{"compound": "B5PAs2Sb2(010) slab", "space_group": "Imm2, No. 44", "system": "thickness t = 5.2 Å", "method": "r2SCAN", "average nearest-neighbor distance [Å]": 2.033, "slab thickness between the outermost nuclei [Å]": 3.944, "minimum distance between any two atoms [Å]": 1.688}
{"compound": "Fr2NaInF6(110) slab", "space_group": "Fm-3m, No. 225", "system": "thickness t = 9.5 Å", "method": "HSE06", "average nearest-neighbor distance [Å]": 2.294, "slab thickness between the outermost nuclei [Å]": 9.083, "minimum distance between any two atoms [Å]": 2.027}
{"compound": "Ti8N3O2(110) slab", "space_group": "C2/m, No. 12", "system": "thickness t = 10.1 Å", "method": "PBEsol", "average nearest-neighbor distance [Å]": 2.022, "slab thickness between the outermost nuclei [Å]": 8.482, "minimum distance between any two atoms [Å]": 1.952}
{"compound": "Cd4HgSe2Te3(010) slab", "space_group": "R3m, No. 160", "system": "thickness t = 6.7 Å", "method": "HSE06", "average nearest-neighbor distance [Å]": 2.687, "slab thickness between the outermost nuclei [Å]": 5.086, "minimum distance between any two atoms [Å]": 2.588}
{"compound": "PtPd6Ag2", "space_group": "C2/m", "system": "(100) surface, 12.4 Å film", "method": "r2SCAN", "average nearest-neighbor distance [Å]": 2.727, "slab thickness between the outermost nuclei [Å]": 11.33, "minimum distance between any two atoms [Å]": 2.665}
{"compound": "Co2AlSi(110) slab", "space_group": "P4/mmm, No. 123", "system": "thickness t = 11.4 Å", "method": "PBEsol", "average nearest-neighbor distance [Å]": 2.345, "slab thickness between the outermost nuclei [Å]": 9.877, "minimum distance between any two atoms [Å]": 2.243}
{"compound": "Ba3SrCa2(110) slab", "space_group": "P4/mmm, No. 123", "system": "thickness t = 13.2 Å", "method": "r2SCAN", "average nearest-neighbor distance [Å]": 4.018, "slab thickness between the outermost nuclei [Å]": 10.63, "minimum distance between any two atoms [Å]": 3.949}
{"compound": "FeRhS4(010) slab", "space_group": "P21/c, No. 14", "system": "thickness t = 11.0 Å", "method": "PBEsol", "average nearest-neighbor distance [Å]": 2.195, "slab thickness between the outermost nuclei [Å]": 9.501, "minimum distance between any two atoms [Å]": 2.103}
{"compound": "InAl3Sb4(11-20) slab", "space_group": "R3m, No. 160", "system": "thickness t = 11.1 Å", "method": "HSE06", "average nearest-neighbor distance [Å]": 2.677, "slab thickness between the outermost nuclei [Å]": 9.826, "minimum distance between any two atoms [Å]": 2.635}
{"compound": "Hf3SiN(110) slab", "space_group": "Cmcm, No. 63", "system": "thickness t = 12.9 Å", "method": "r2SCAN", "average nearest-neighbor distance [Å]": 2.286, "slab thickness between the outermost nuclei [Å]": 11.75, "minimum distance between any two atoms [Å]": 2.087}
{"compound": "MgLaY", "system": "(100) film, about 8 Å thick, with In for the outermost Mg", "method": "PBEsol", "average nearest-neighbor distance [Å]": 3.257, "thickness between the outermost atoms [Å]": 5.570, "distance from a substituted site to the nearest host atom in the film [Å]": 3.160}
{"compound": "RhCu2(0001) slab", "space_group": "P-3m1, No. 164", "system": "thickness t = 6.3 Å", "method": "r2SCAN", "average nearest-neighbor distance [Å]": 2.610, "slab thickness between the outermost nuclei [Å]": 4.255, "minimum distance between any two atoms [Å]": 2.610}
{"compound": "Co4NiIn5(110) slab", "space_group": "P4/mmm, No. 123", "system": "thickness t = 6.5 Å", "method": "PBEsol", "average nearest-neighbor distance [Å]": 2.616, "slab thickness between the outermost nuclei [Å]": 4.721, "minimum distance between any two atoms [Å]": 2.553}
{"compound": "InSn3(11-20) slab", "space_group": "P-6m2, No. 187", "system": "thickness t = 4.9 Å", "method": "PBEsol", "average nearest-neighbor distance [Å]": 3.085, "slab thickness between the outermost nuclei [Å]": 3.145, "minimum distance between any two atoms [Å]": 2.998}
{"compound": "MgCuAs(10-10) slab", "space_group": "P63mc, No. 186", "system": "thickness t = 7.1 Å", "method": "r2SCAN", "average nearest-neighbor distance [Å]": 2.459, "slab thickness between the outermost nuclei [Å]": 5.912, "minimum distance between any two atoms [Å]": 2.297}
{"compound": "Hf4FeSi(101) slab", "space_group": "P4/mcc, No. 124", "system": "thickness t = 6.1 Å", "method": "r2SCAN", "average nearest-neighbor distance [Å]": 2.577, "slab thickness between the outermost nuclei [Å]": 4.700, "minimum distance between any two atoms [Å]": 2.486}
{"compound": "MoTe2", "space_group": "P-6m2, No. 187", "system": "atomically thin sheet, 4L", "method": "r²SCAN+rVV10", "average nearest-neighbor distance [Å]": 2.720, "thickness between the outermost atoms [Å]": 27.15, "average interlayer distance d [Å]": 7.853}
{"compound": "CoNi2Cu5(11-20) slab", "space_group": "R3m, No. 160", "system": "thickness t = 5.0 Å", "method": "r2SCAN", "average nearest-neighbor distance [Å]": 2.397, "slab thickness between the outermost nuclei [Å]": 3.629, "minimum distance between any two atoms [Å]": 2.329}
{"compound": "V4Al3", "space_group": "I4/mmm", "system": "(100) surface, 7.8 Å film", "method": "r2SCAN", "average nearest-neighbor distance [Å]": 2.522, "slab thickness between the outermost nuclei [Å]": 6.206, "minimum distance between any two atoms [Å]": 2.382}
{"compound": "Co5GaAl4(101) slab", "space_group": "P4/mmm, No. 123", "system": "thickness t = 11.1 Å", "method": "PBEsol", "average nearest-neighbor distance [Å]": 2.406, "slab thickness between the outermost nuclei [Å]": 10.45, "minimum distance between any two atoms [Å]": 2.338}
{"compound": "Nb2Co3Cu(010) slab", "space_group": "Ama2, No. 40", "system": "thickness t = 4.1 Å", "method": "r2SCAN", "average nearest-neighbor distance [Å]": 2.406, "slab thickness between the outermost nuclei [Å]": 2.676, "minimum distance between any two atoms [Å]": 2.341}
{"compound": "CaAgAsO4(100) slab", "space_group": "I-4, No. 82", "system": "thickness t = 5.6 Å", "method": "PBEsol", "average nearest-neighbor distance [Å]": 1.842, "slab thickness between the outermost nuclei [Å]": 4.756, "minimum distance between any two atoms [Å]": 1.688}
{"compound": "RaAg2SiSe4(010) slab", "space_group": "I222, No. 23", "system": "thickness t = 10.9 Å", "method": "r2SCAN", "average nearest-neighbor distance [Å]": 2.503, "slab thickness between the outermost nuclei [Å]": 10.34, "minimum distance between any two atoms [Å]": 2.274}
{"compound": "NbV5", "space_group": "P-3m1", "system": "(10-10) surface, 11.1 Å film", "method": "r2SCAN", "average nearest-neighbor distance [Å]": 2.465, "slab thickness between the outermost nuclei [Å]": 9.630, "minimum distance between any two atoms [Å]": 2.247}
{"compound": "HfTa2MoC4", "space_group": "C2/m", "system": "(010) surface, 6.3 Å film", "method": "r2SCAN", "average nearest-neighbor distance [Å]": 2.087, "slab thickness between the outermost nuclei [Å]": 4.739, "minimum distance between any two atoms [Å]": 2.025}
{"compound": "scheelite ScVO4(001) slab", "system": "thickness t = 13.2 Å", "method": "HSE06", "average nearest-neighbor distance [Å]": 1.777, "slab thickness between the outermost nuclei [Å]": 12.45, "minimum distance between any two atoms [Å]": 1.675}
{"compound": "CsAuSe3", "space_group": "C2/c", "system": "(001) surface, 10.6 Å film", "method": "HSE06", "average nearest-neighbor distance [Å]": 2.628, "slab thickness between the outermost nuclei [Å]": 10.10, "minimum distance between any two atoms [Å]": 2.357}
{"compound": "PtPd2Te6", "system": "(11-20) film, about 10 Å thick ({10-10} on the underlying hexagonal axes), with Se for the outermost Te", "method": "PBEsol", "average nearest-neighbor distance [Å]": 2.593, "thickness between the outermost atoms [Å]": 8.602, "distance from a substituted site to the nearest host atom in the film [Å]": 2.517}
{"compound": "HfAuAg(100) slab", "space_group": "P4/nmm, No. 129", "system": "thickness t = 5.1 Å", "method": "r2SCAN", "average nearest-neighbor distance [Å]": 2.799, "slab thickness between the outermost nuclei [Å]": 3.549, "minimum distance between any two atoms [Å]": 2.741}
{"compound": "NbMoS2Se2", "space_group": "Cm, No. 8", "system": "atomically thin sheet, 1 ML", "method": "r²SCAN+D3(BJ)", "average nearest-neighbor distance [Å]": 2.462, "thickness between the outermost atoms [Å]": 3.220, "lattice parameter a [Å]": 3.335, "unit-cell parameter b [Å]": 5.779}
{"compound": "Cu2Al", "system": "(001) surface slab, ~8 Å thick ({0001} of the parent hexagonal lattice), outermost Al replaced by Sn", "method": "PBEsol", "average nearest-neighbor distance [Å]": 2.549, "thickness between the outermost atoms [Å]": 7.328, "distance from a substituted site to the nearest host atom in the film [Å]": 2.611}
{"compound": "LiCrGe2O6(001) slab", "space_group": "C2/c, No. 15", "system": "thickness t = 10.2 Å", "method": "HSE06", "average nearest-neighbor distance [Å]": 1.759, "slab thickness between the outermost nuclei [Å]": 9.594, "minimum distance between any two atoms [Å]": 1.674}